DFT results

| compound | space group | theory | least vertical distance from the electrons' band to the next, near its edge, in HSE06, up to 5 eV [eV] |
|---|---|---|---|
| BaIn$_{2}$Sb$_{4}$ | Pnma | HSE06 | 0.00 |